1. Sc2C [P-3m1]: DFT (PBEsol) density of states within about 0.2 eV of the Fermi level 0.912 states/eV per atom, mean Fermi velocity 2.117 10⁵ m/s
2. tetragonal Na6S2O9 [No. 139]: mTASK median energy of the optical transitions 16.27 eV
3. hexagonal tungsten nitride W2N3 [No. 194], S_N center (3-fold site), 1/24 substitution: DFT (LDA) density of states within about 0.4 eV of the Fermi level 0.375 states/eV per atom
4. 1T-TaTe2 [No. 164], free-standing 2D crystal, 1L: HSE06+D3(BJ) density of states within about 0.2 eV of the Fermi level 0.605 states/eV per atom
5. tetragonal uranium rhodium germanide URh2Ge2 [No. 129], (100)-oriented surface, 6.2 Å thick film: PBEsol+SOC (remark: not the ground state; doubtful: differences from other cells or methods may come from unequal k-meshes, smearings or other settings) density of states within about 0.2 eV of the Fermi level 1.705 states/eV per atom, largest orbital moment on one atom, in size 2.517 μB
6. tetragonal Fe-Co-Ni compound FeCo2Ni [No. 99], (110)-oriented surface, 7.0 Å thick film: HISS (remark: doubtful) work function 4.12 eV
7. orthorhombic Y-Mn-Fe compound YMn8Fe4 [No. 71], Cr_Mn center (14-fold site), 1/16 substitution: DFT (r2SCAN) (remark: doubtful) density of states within about 0.4 eV of the Fermi level 0.799 states/eV per atom, spin polarisation near the Fermi level -25.19 %, net spin moment of the cell 42.64 μB, largest spin moment on one atom 3.916 μB
8. InAl3As2Sb2 [Cmm2], neutral As vacancy, 32-atom cell: HSE03 net spin moment of the cell 1 μB, largest spin moment on one atom 0.083 μB
9. trigonal indium tin selenide InSnSe3 [No. 162], free-standing 2D crystal, 1L: rVV10 electron affinity 5.15 eV
10. V-Mo compound VMo11, (001) surface slab, ~13 Å slab cut parallel to the {110} planes of the cubic parent structure: SCAN+rVV10 density of states within about 0.2 eV of the Fermi level 0.632 states/eV per atom
11. cubic sodium lanthanum osmium hydride NaLaOsH6 [No. 216], Mg_Na center, 1/8 substitution: MS-PBEl (remark: doubtful: it includes the strain energy of another functional's geometry) substitution energy 1.45 eV
12. tetragonal calcium ruthenium iron phosphide CaRuFeP2 [No. 119], Se_P center, 1/10 substitution: DFT (r2SCAN) density of states within about 0.4 eV of the Fermi level 0.407 states/eV per atom